Calculated properties

Compound, Symmetry, System, Method, Remark, Result
gaseous TiF4(OMe2), -, name: (dimethyl ether)tetrafluorotitanium, G0W0@ωB97X-D3(BJ)//ωB97X-D3(BJ), not checked against measurements, "binding energy of the occupied level numbered 13 from the HOMO, degenerate sets counted once 18.0 eV; binding energy of the occupied level numbered 14 from the HOMO, degenerate sets counted once 22.5 eV; binding energy of the occupied level numbered 15 from the HOMO, degenerate sets counted once 24.7 eV; binding energy of the occupied level numbered 16 from the HOMO, degenerate sets counted once 33.3 eV; binding energy of the occupied level numbered 17 from the HOMO, degenerate sets counted once 35.8 eV"
cuprite Cu2O, -, "N at the O position paired with Zn at the Cu position, charge 0, C3v symmetry, local vibrational mode: the highest of 2, mainly a stretch of Zn-N", HSE06 at r²SCAN's lattice, "its lab check passed, but had no case like this", harmonic frequency ω 729 cm-1
perovskite (BaZrO3)_8 cell with 1 O missing and Na occupying 2 of the Ba positions, -, "lowest arrangement found, stress-free, space group Pmm2", HSE06 on r²SCAN+rVV10 geometries, not checked against measurements, calculated band gap 4.02 eV
the gas-phase protolysis RhCl(CO)2 + PH3 → Rh(PH2)(CO)2 + HCl, -, -, ωB97X-D3(BJ), -, length of the new rhodium–phosphorus bond in the first reaction product 2.27 Å; Rh–P Mayer bond order in the first product (new bond) 0.99; net atomic charge of Rh in the first product by Hirshfeld partitioning 0.16 e; r_H–Cl (new bond in product 2) 1.28 Å; Mayer bond order (MBO) of the newly formed H–Cl bond in the second product 0.99
"F/NH-terminated a-Si3N4 (4.3 F/nm², 4.3 NH/nm²)", -, "etch step (*N)2(*NH)SiF + F2(g) → (*N)2SiF2···*NHF (F2 adding across the Si-N back bond (to *NH)), at the Si that starts bonded to F at 1.59, N at 1.69, N at 1.80 and N at 1.84 Å, 1.16 nm² cell", RPBE//r²SCAN+rVV10, "not checked against measurements; its edge-sharing tetrahedra may be unusually reactive; one patch of a glass that a learned potential made; one site of one small amorphous model; other bonds change too; the surface is metastable, as it has a lower form", ΔE_rxn from isolated reactants to product -4.57 eV
wurtzite AlN, P63mc, "Ca on Al's site next to interstitial H, net spin 1 μB at charge +1 and 0 μB at charge 0", DFT (r2SCAN), -, "mass-weighted structural difference ΔQ = (Σ m_i ΔR_i²)^½ between charge states +1 and 0 1.36 amu^½ Å; max. atomic displacement, +1/0 0.14 Å"
one B atom on free-standing monolayer 1H-MoS2 with O in place of one S of the upper face, -, at the transition state for passing through, RPBE-D3(0) on r²SCAN+rVV10 geometries, bonds of the sheet break open, total spin magnetic moment 1 Bohr magnetons
an O vacancy with added 2 H near the interface of orthorhombic HfO2(100) on amorphous SiO2, -, 0.3 Å into the orthorhombic HfO2 from interface 1, hybrid DFT (HSE06), one site in one model; the passivant doesn't stay bonded at the defect; its depth differs with its charge, "total spin moment in charge state +3 1 Bohr magnetons; maximum Hirshfeld spin moment on a single atom (Hf), charge state +3 0.35 Bohr magnetons"
non-crystalline In-Zn oxide of metal composition In:Zn = 1:3, -, "O atom (bonded to 1 In and 3 Zn; 2.88 Å from the defect) at an O vacancy (charge +2; the missing O was bonded to 1 In and 3 Zn; nearest metals Zn at 2.3 Å, In at 2.3 Å, Zn at 2.6 Å, Zn at 2.7 Å and Zn at 2.7 Å)", DFT (r2SCAN), "not checked against measurements; a learned potential made the glass; without the cell's charged background, about 0.2 eV higher per unit of positive charge; with the core hole its sign may differ", O 1s XPS binding energy shift (initial-state approximation) referenced to the mean of all O sites in the defect-free film 0.12 eV; initial-state oxygen 1s core-electron binding energy minus that of the same atom without the defect 0.26 eV
"NH3* → NH2* + H* on D0₂₃-ZrAl3(110), Al-terminated", -, -, rev-vdW-DF2, not checked against measurements, "surface reaction energy ΔE, each adsorbate in its own cell -0.88 eV"
polar orthorhombic (Pca21) ZrO2 with Ba on 6.25% of the cation sites and compensating vacancies on 3.12% of the O sites, -, "clamped to the polar phase's (111) plane at 0% biaxial strain, in its own lowest orientation, one quasi-random Zr30Ba2O62 cell", DFT-PBEsol, not checked against measurements, calculated band gap (counting any defect levels) 3.64 eV
"bare Ge(100), with buckled dimers (p(2×2))", -, "band of the C-H stretch of CH3 bonded to C (one mode per cell) at the reacting site after the step Hf(NEtMe)4 → Hf(NEtMe)3* + NEtMe*, 1.3 nm² cell", DFT-PBEsol, another conformer than in r2SCAN+rVV10; the product may have lower forms, average interatomic distance in the bonds that stretch 1.105 Å
corundum-type Ga2O3, -, Sr at the Ga position, r²SCAN with HSE06 band edges + a polaron self-interaction correction, this method missed its lab check on levels, ZPL energy for electron capture by the 0 charge state 3.10 eV; reorganization energy for electron capture by the q = 0 defect 1.28 eV; average phonon energy ⟨ħω⟩ for electron trapping at a defect of charge 0 70 meV; lower-bound estimate of the Huang–Rhys parameter S for electron trapping in charge state 0 18.4; classical nonradiative multiphonon (NMP) barrier for electron capture in charge state 0 0.64 eV; 300 K emission peak width (FWHM) for capture of a CBM electron by the 0 charge state 0.75 eV
a-InGaZnO (In:Ga:Zn = 2:3:1), -, "In atom (bonded to 5 O; 3.94 Å from the defect) at interstitial H (charge +1; as a hydroxyl; nearest metals Ga at 2.5 Å, Zn at 2.6 Å, Zn at 2.8 Å, In at 2.9 Å and In at 2.9 Å)", DFT (r2SCAN), "not checked against measurements; a learned potential made the glass; without the cell's charged background, about 0.2 eV higher per unit of positive charge; with the core hole its sign may differ", In 1s XPS binding energy shift (initial-state approximation) referenced to the mean of all In sites in the defect-free film -0.13 eV; initial-state indium 1s core-electron binding energy minus that of the same atom without the defect 0.05 eV
non-crystalline In-Ga oxide of metal composition In:Ga = 2:1, -, "H atom (of a hydroxyl; nearest O at 0.968 and 2.08 Å; its O has In at 2.15 Å (which has 5 O), In at 2.38 Å (4 O)) at interstitial H (charge -1; as a hydroxyl; nearest metals In at 2.8 Å, In at 2.8 Å, In at 3.0 Å, In at 3.0 Å and In at 3.2 Å)", HSE06 on r²SCAN geometries, "such values missed their lab check, which had only other elements; a learned potential made the glass; metals trap two of the electrons, and in HSE06 such forms are almost never as stable as charge +1; includes a lasting rearrangement of the glass", ²H NMR quadrupolar coupling parameter C_Q 0.295 MHz; EFG tensor asymmetry 0.07
tetragonal BaTiO3, -, vanadium at the Ti position, hybrid DFT (HSE06), the perfect host is probably unstable at 0 K; this charge state isn't settled, "closest vanadium–oxygen distance, charge state -3 1.99 Å; off-centre displacement of the V atom at charge -3 0.11 Å"
a-InGaZnO (In:Ga:Zn = 5:1:3), -, "In atom (bonded to 5 O; 2.94 Å from the defect) at interstitial H (charge +1; as a hydroxyl; nearest metals In at 2.5 Å, Ga at 2.5 Å, Zn at 2.9 Å, In at 2.9 Å and In at 3.1 Å)", LAK on r²SCAN geometries, "such values missed their lab check, which had only other elements; a learned potential made the glass; includes a lasting rearrangement of the glass", ¹¹⁵In NQCC (C_Q) -294 MHz
Ta2C, P-3m1, Sc on Ta's site, PBEsol on r²SCAN geometries, not checked against measurements, solution energy of Sc relative to bulk Sc and bulk Ta 0.60 eV
an O vacancy near the interface of amorphous Al2O3 on monolayer WSe2, -, "4.1 Å into the amorphous Al2O3 from interface 1, at a site bonded to 4 Al", HSE06+D3(BJ), one site in one model; one charge is only metastable; the glass itself may hold the carrier; includes a wider rearrangement of the stack; not converged with the cell's size; an unsure charge correction; a lower structure may be missing; this method missed its lab check; includes rebonding, "ε_vert(+1 → +2) − E_VBM(monolayer WSe2) 0.14 eV; relaxation energy after the vertical transition from charge +1 to +2 2.53 eV; mass-weighted atomic displacement on charge capture or emission, ΔQ (+2/+1) 5.1 amu^½ Å"
solid Fe(C5H7O3)3 (C5H7O3 has SMILES COC(=O)C=C(C)[O-]), -, "molecular crystal, space group P-1, 2 formula units per primitive cell, hypothetical packing copied from the Al analogue", r²SCAN+rVV10//rev-vdW-DF2, the same calculation in rev-vdW-DF2 missed its lab check on differences between like compounds; melting and decomposition are ignored, "log10 VP (Pa, 25 °C) -5.9; log10 VP (Pa, 100 °C) -0.8; log10 VP (Pa, 150 °C) 1.5; log10 VP (Pa, 200 °C) 3.4; subl. temp. (VP = 1 mmHg) 438 K"
decomposition of surface-bound HCOOH to surface-bound COOH and H on Mo(110) with 5.3 coadsorbed I atoms per nm², -, 1.12 nm² cell, RPBE//rev-vdW-DF2, "the barrier may be too high, as the path starts above the reactants' lowest state; the layer rearranges into a higher form than its reference, and a lower one may exist; the reactant is unbound in this method, so this means little", activation energy (E_a) relative to the adsorbed reactant state 0.23 eV
ZrN, "Fm-3m, No. 225", O bound to the N vacancy, r²SCAN+rVV10 on rescaled r²SCAN geometries, not checked against measurements, base-10 logarithm of the number of vacancies per host atom needed to bind half of the oxygen atoms at 100 °C -56.3; base-10 logarithm of the number of vacancies per host atom needed to bind half of the oxygen atoms at 400 °C -31.5; base-10 logarithm of the number of vacancies per host atom needed to bind half of the oxygen atoms at 800 °C -20.0
an O vacancy with added H near the interface of amorphous SiO2 on amorphous InGaZnO4, -, 3.1 Å into the amorphous InGaZnO4 from interface 2, TASK, one site in one model; the passivant doesn't stay bonded at the defect; an unsure charge correction; its depth differs with its charge; the same calculation in HSE06 missed its lab check, "E(+3/+1) − E_V, with E_V of amorphous InGaZnO4 1.35 eV"
T-phase (P42/nmc) ZrO2 (101) film with 6 layers of metal ions and vacuum on both sides, -, "indexed on a 3.6 × 3.6 × 5.2 Å cell, with 2 H2O taken up on each face, doped with 1 Ge for Zr per 45 Å² cell, dopants in the outermost cation layer", r²SCAN+rVV10, not checked against measurements, dopant-induced mean bond-vector change of cation layer 1 (layers counted from the face near the dopants) 0.35 Å; dopant-induced mean bond-vector change of cation layer 2 (layers counted from the face near the dopants) 0.08 Å; dopant-induced mean bond-vector change of cation layer 3 (layers counted from the face near the dopants) 0.02 Å; dopant-induced mean bond-vector change of cation layer 4 (layers counted from the face near the dopants) 0.01 Å; dopant-induced mean bond-vector change of cation layer 5 (layers counted from the face near the dopants) 0.01 Å; dopant-induced mean bond-vector change of cation layer 6 (layers counted from the face near the dopants) 0.00 Å
TaBr5 on Al-terminated Al3Ta(110) with 17.2 preadsorbed Al atoms per nm², -, 1.4 nm² cell, optB88-vdW//rev-vdW-DF2, the same calculation in rev-vdW-DF2 missed its lab check on clean surfaces, ΔE_ads (negative for stable adsorption) -1.51 eV; change in E_ads with respect to the pristine surface (positive = less strongly bound) 0.86 eV
bare anatase TiO2(001) surface, -, "etch step SF4(g) → F (on 1 Ti) + SF3 (on 1 O), with the surface's Ti-O parted (SF4 breaking its S-F bond), 1.28 nm² cell", r²SCAN+rVV10, "not checked against measurements; no saddle was found; the surface is metastable, as it has a lower form", activation energy from the initial state 0.00 eV
antipolar Pbca-HfO2 with 6.25% of the host cations replaced by lanthanum and 1.56% of the oxygen sites left vacant to compensate, -, "clamped to the polar phase's (111) plane at -1% biaxial strain, in its own lowest orientation, one quasi-random Hf30La2O63 cell", r²SCAN+rVV10, -, unit-cell volume per cation site 33.17 Å3; mean biaxial stress (tension positive) -4.0 GPa
non-crystalline Ga-Zn oxide of metal composition Ga:Zn = 5:1, -, "Ga atom (bonded to 4 O; 3.82 Å from the defect) at interstitial H (charge +1; as a hydroxyl; nearest metals Ga at 2.4 Å, Zn at 2.5 Å, Ga at 3.0 Å, Ga at 3.1 Å and Ga at 3.2 Å)", HSE06 on r²SCAN geometries, "such values missed their lab check; a learned potential made the glass; the sign means little, as η is near 1", C_Q (e²qQ/h) of ⁷¹Ga 17.4 MHz
the reaction CH3C(CH)(CH2)NH2* → CH3C(C)(CH2)NH2* + H* on Pt(111), -, -, harmonic transition-state theory on RPBE//rev-vdW-DF2, -, "200 °C forward rate constant, log10(k/s⁻¹) 6.0; 300 °C forward rate constant, log10(k/s⁻¹) 7.3; 400 °C forward rate constant, log10(k/s⁻¹) 8.3; log10 of the reverse rate constant in s⁻¹ at 300 °C, per site at unit coverages 6.5"
interstitial O in amorphous In-Ga-O with an In/Ga atomic ratio of 1/5, -, mean over sites, DD-PBE0 + transition-state theory with r²SCAN prefactors, a learned potential made the glass; not checked against measurements; it may sooner change its charge at most sites; a lower hop is often missed, "log10 of the O-O bond-switching rate per second to another O pair over the lowest barrier, charge 0, T = 100 °C -7.2; log10 of the O-O bond-switching rate per second to another O pair over the lowest barrier, charge 0, T = 250 °C -1.3; log10 of the O-O bond-switching rate per second to another O pair over the lowest barrier, charge 0, T = 400 °C 1.9"
α-Al2O3, -, "Au at the Al position, net spin 2 μB at charge 0 and 1 μB at charge -1", DD-r²SCAN, such values missed their lab check, "reorganization energy in charge state 0, from the optimized geometry of charge state -1 1.46 eV; Huang–Rhys factor for lattice relaxation after the charge-state change -1 → 0, evaluated in charge state 0 34; effective mode energy in charge state 0, one-dimensional 0/-1 configuration coordinate 35 meV; reorganization energy in charge state -1, from the optimized geometry of charge state 0 1.54 eV; Huang–Rhys factor for lattice relaxation after the charge-state change 0 → -1, evaluated in charge state -1 38; effective mode energy in charge state -1, one-dimensional 0/-1 configuration coordinate 33 meV"
a-InGaZnO (In:Ga:Zn = 3:1:1), -, "In atom (neighbours O at 2.09, 2.26, 2.27, 2.29, 2.31 and 2.34 Å; nearest metal Ga at 3.08 Å; 3.84 Å from the defect) at an O vacancy (charge +2; the missing O was bonded to 2 In and 1 Ga; nearest metals Ga at 1.8 Å, In at 2.0 Å, In at 2.5 Å, In at 3.4 Å and Zn at 3.5 Å)", LAK on r²SCAN geometries, "such values missed their lab check, which had only other elements; a learned potential made the glass; includes a lasting rearrangement of the glass; the sign means little, as η is near 1", ¹¹⁵In NQCC (C_Q) 167 MHz; EFG tensor asymmetry 0.93